{"compound": "surface reaction SiH₄* → SiH₃* + H* over Mo(110) in the presence of 2.3 adsorbed acac groups per nm²", "system": "1.75 nm² cell, acac: acetylacetonate", "method": "harmonic transition-state theory on rev-vdW-DF2", "remark": "this method missed its lab check on clean surfaces' barriers; the layer has a lower arrangement that the search missed; no saddle, as the path falls straight to the products", "log10 kb (s⁻¹ per site, unit coverages) at 300 °C": 9.8, "common logarithm of the reaction probability per surface collision from the gas phase at 300 °C, layer blocking not included": 0.0}
{"compound": "α-cristobalite SiO₂(101) at a hydroxyl coverage of 4.9 nm⁻² (one OH per silanol Si)", "system": "reaction O-GaCl2* + H2O → O-GaCl(OH)* + HCl (co-reactant's ligand exchange; following O-H* + GaCl3 → O-GaCl2* + HCl; the grafted Ga is bonded to one O and one OH of the surface), computational cell spanning 1.63 nm^2", "method": "r²SCAN+rVV10", "slab HOMO energy vs. vacuum before reaction [eV]": -8.41, "slab LUMO energy relative to vacuum before the reaction step [eV]": -2.22, "change in outward dipole moment per cell from the initial surface to the transition state [e Å]": 0.46}
{"compound": "amorphous 4:1:1 indium-gallium-zinc oxide", "system": "O atom (bonded to 2 In and 1 Zn; to 2 In and 1 Ga without the defect; 1.54 Å from the defect) at an O vacancy (charge +2; the missing O was bonded to 2 In and 1 Zn; nearest metals Zn at 1.9 Å, In at 1.9 Å, In at 2.3 Å, In at 3.1 Å and In at 3.2 Å)", "method": "LAK on r²SCAN geometries", "remark": "such values missed their lab check; a learned potential made the glass; the sign means little, as η is near 1", "¹⁷O C_Q [MHz]": 4.79}
{"compound": "rhombohedral Bi₂Se₃", "system": "interstitial potassium atom (Kᵢ)", "method": "DD-RSH-CAM + a hydrogenic model with r²SCAN's band mass", "remark": "a lower state may be missing; spin-orbit coupling matters here, and is left out; this method missed its lab check", "(+/0) CTL above the VBM [eV]": 0.75, "donor ionization energy (+/0) [eV]": 0.00}